{"formula": "Hf3Ru3As2P", "sg": "P-6, hexagonal", "xc": "PET-MAD-S 1.6 (machine-learned potential)", "lowest optical-branch frequency at the BZ center (negative for an imaginary mode) [cm^-1]": 54.99}